At the LDA level, Rb3AgCl4 (Pm-3m, No. 221) (remark: doubtful: the cell and its end members may not have kept one structure) shows a formation energy referenced to the Fm-3m phases of RbCl and AgCl of 123.4 meV per atom.